DFT results

Calculations on an In atom (neighbours O at 2.07, 2.08, 2.11, 2.14 and 2.19 Å; nearest metal Ga at 3.14 Å; 5.97 Å from the defect) at an O vacancy with one H 6.0 Å away (charge 0; as H on metal; the missing O was bonded to 1 In and 2 Ga; the metals nearest to the vacant site are In at 2.0 Å, Zn at 2.2 Å, Ga at 2.5 Å, Ga at 3.0 Å and In at 3.1 Å) in amorphous In-Ga-Zn-O (In:Ga:Zn = 2:3:1) with HSE06 on r²SCAN geometries (remark: a learned potential made the glass; this form is never the stable one in HSE06) yield a local s spin magnetization inside the PAW sphere of 0.001 electrons, a p-orbital spin population in the atom's PAW sphere of -0.001 electrons and a d-orbital spin population in the atom's PAW sphere of 0.000 electrons.